Q: What does r2SCAN+rVV10 give for the reaction SiCl4 → SiCl3* + Cl* (opening one of the surface's Si-Si bonds) on Si(100)-(2×1) with two Cl per dimer, one on each dimer atom (1.18 nm² periodic slab model)?
A: The Si-Si separation at the saddle point (bond formed in the reaction) is 2.92 angstrom, the d_TS(Cl–Si) of the bond formed in the reaction is 2.42 angstrom, the d_TS(Si–Cl) of the bond cleaved in the reaction is 2.17 angstrom, the Si-Si distance at the transition state, for a bond that the reaction breaks is 3.39 angstrom, the lower bound on the imaginary frequency of the transition state is 178 cm⁻¹ and the ΔE_ZPE of the transition state with respect to the isolated reactants is -0.02 eV.

Q: What does r2SCAN+rVV10 give for the reaction SiH4(g) → SiH3* + H* (dissociative adsorption) at the two atoms of one dimer (bare Si and bare Si) on clean Si(001)-(2×1) with one Ge atom in the nearest equivalent top-layer site not bonded to the reaction site (2.36 nm² simulation cell)?
A: The d(Si–Si) at the TS (bond formed) is 2.79 angstrom, the transition-state interatomic distance of the H–Si bond made in the reaction is 1.61 angstrom, the TS bond length of the Si–H bond that is cleaved is 1.71 angstrom and the lower bound on the imaginary frequency of the transition state is 172 cm⁻¹.